1. Cu5Ga3Te6I2 (No. 217): DFT-HSE06 calculated E_g 1.51 eV
2. HfWC2 (R3m): DFT-r2SCAN shear elastic modulus 225 GPa, Young's modulus E 546 GPa
3. neodymium tantalum oxide (NdTaO4) (No. 3): DFT-r2SCAN ΔE_f -3.47 eV atom⁻¹
4. praseodymium gallium oxide (Pr4Ga2O9) (No. 14): DFT-HSE06 (remark: 4f levels left out) calculated E_g 5.15 eV